First-principles data

Calculations on Be on Ga's site next to a vacancy of As in zinc-blende GaAs [F-43m] (charge +1, spin 1/2, about Cs symmetry, nucleus: Be with 3 As at 2.20 to 2.21 Å, part of the defect, 4.4 Å from the atom with the most spin) with DD-PBE0 on HSE06 geometries (remark: this charge is never the stable one) yield an A_iso(⁹Be) of -1.22 MHz, a ⁹Be dipolar HFC constant A_dip (A∥ = A_iso + 2A_dip) of -0.26 MHz, a beryllium-9 nuclear quadrupole coupling constant (NQCC) of 1.66 MHz and a local spin population from Voronoi analysis of 0.037 electrons.